InTiS2 [P63/mmc] by r²SCAN -> magnetic moment 0.00 μB/atom
AgInS₂ [P2₁2₁2₁] by r²SCAN -> magnetic moment 0.00 μB/atom
CsSbAs [I-4] by r2SCAN+rVV10 -> magnetic moment 0.00 μB/atom
Te₃Se₃ [R-3] by r2SCAN+rVV10 -> magnetic moment 0.00 μB/atom
Li3Ba2NbN4 [C2/c] by r²SCAN -> magnetic moment 0.00 μB/atom
NaCuF₂ [R-3m] by r2SCAN+U -> magnetic moment 0.00 μB/atom
Cu₂Ge₃O₈ [C2/m] by r2SCAN+U -> magnetic moment 0.00 μB/atom
YAH (YAlO₃) by r²SCAN -> magnetic moment 0.00 μB/atom
YScTi [P6₃/mmc] by r²SCAN -> magnetic moment 0.00 μB/atom
Au₂In₃Sn [P-4m2] by r²SCAN -> magnetic moment 0.00 μB/atom
CuAl₂O₄ [I4₁/amd] by r2SCAN+U -> magnetic moment 0.00 μB/atom
PbRe2O6 [R-3m] by r2SCAN+rVV10 (remark: the magnetic order is undecided) -> magnetic moment 0.00 μB/atom
BeAl₂GeN₄ [Pmn2₁] by r²SCAN -> magnetic moment 0.00 μB/atom
Pd5Zn2In2 [P-3m1] by r²SCAN -> magnetic moment 0.00 μB/atom
SnTe₄ [R-3m] by rev-vdW-DF2 -> magnetic moment 0.00 μB/atom
FePt₂SbO₈ [Cmmm] by r2SCAN+U -> magnetic moment 0.00 μB/atom
Bi₄MgO₉ [P2/c] by HSE06 -> magnetic moment 0.00 μB/atom
HgSe [P4₂/mnm] by r2SCAN+D4 -> magnetic moment 0.00 μB/atom
Ca3Co4Ge4 [I-43m] by r²SCAN -> magnetic moment 0.00 μB/atom
Pt2Si [I4/mmm] by r²SCAN -> magnetic moment 0.00 μB/atom
LuBiS₃ [Pnma] by r2SCANh -> magnetic moment 0.00 μB/atom
Na₃C₆S [P2₁/m] by PBEsol -> magnetic moment 0.00 μB/atom
Ba₂PtIrO₆ [C2/m] by r²SCAN -> magnetic moment 0.00 μB/atom
ZnGa₅P₆ [Cm] by PBEsol -> magnetic moment 0.00 μB/atom
KAuS [Cmcm] by r²SCAN -> magnetic moment 0.00 μB/atom
Sn3SbAs2 [I4/mmm] by r2SCAN+rVV10 -> magnetic moment 0.00 μB/atom
ScAl₃ [R-3m] by r²SCAN -> magnetic moment 0.00 μB/atom
NiTaN₂ [C2/m] by r²SCAN (remark: the magnetic order is undecided) -> magnetic moment 0.00 μB/atom
post-perovskite CaSnO₃ by r²SCAN -> magnetic moment 0.00 μB/atom
Pd₂B [Fm-3m] by r²SCAN -> magnetic moment 0.00 μB/atom
La3Au3BiSb3 [C2] by HSE06 -> magnetic moment 0.00 μB/atom
inverse spinel NiCo₂O₄ [Imma] by r²SCAN -> magnetic moment 0.29 μB/atom [experimental value: NiCo2O4 (spinel, Fd-3m): saturation moment per atom 0.179 μB]